Calculated properties

ScHfRu2(110) surface in #123, thickness t = 6.8 Å | GGA-PBE | density of states within about 0.2 eV of the Fermi energy: 1.032 states/eV per atom
CsMn2P2(101) surface in #139, thickness t = 3.6 Å | revPBE (remark: doubtful: it includes the strain energy of another functional's geometry) | surface formation energy: 0.71 J m⁻²
4H-PbI2 in P63mc, sheet, 2 layers | GLLB-SC | orientationally averaged effective hole mass (harmonic average): 2.342 m0
TiO2 in P42/nmc | GGA-PBEsol | cell length a: 3.368 Å | cell length c: 5.117 Å | mass density: 4.569 g/cm³ | ⟨dNN⟩: 1.893 Å | mean separation ⟨d⟩ between titanium and its 4 closest neighbors: 1.893 Å; vs measured: TiO2 (tetragonal): density = 4.24 g/cm³ (X-ray)